DFT results

crystal & symmetry & system & theory & remark & result \\
\hline
β-AsLiO$_{6}$U & - & - & r²SCAN & - & position of the strongest infrared absorption band 782 1/cm; infrared intensity I$_{IR}$ of the strongest IR-active phonon 1241 km/mol; summed IR intensity ΣI_IR 6551 km/mol; maximum polar LO phonon wavenumber 971 1/cm \\
BiClMnS$_{2}$ & Pnma, orthorhombic & T = 300 K & r²SCAN & - & median v$_{g}$ of heat-carrying phonons along the direction of lowest κ 1.4 km s⁻¹; median τ$_{ph}$ (heat carriers, lowest-κ direction) 25 ps \\
CNTh & C2/m, monoclinic & - & r²SCAN & - & √⟨u²⟩ per Cartesian component for Th at 0 K 0.027 Å; √⟨u²⟩ per Cartesian component for C at 0 K 0.072 Å; √⟨u²⟩ per Cartesian component for N at 0 K 0.055 Å \\
CuAl2-type NiTa$_{2}$ & - & T = 300 K & r²SCAN & metallic, and in good metals electrons carry most of the heat; the lattice part leaves out scattering by electrons, so may be too high & electron thermal conductivity k$_{e}$ at 300 K (WF law) 18 W/mK; lattice thermal conductivity κ$_{L}$ 19 W/mK; monoisotopic lattice thermal conductivity 20 W/mK; phonon thermal conductivity for a grain size of 100 nm 11 W/mK; thermal diffusivity α (lattice only) 7.6 mm²/s; isochoric heat capacity per unit volume 2.53 MJ/(m³ K); anharmonic linewidth/frequency (heat-capacity-weighted, %) 0.41 \\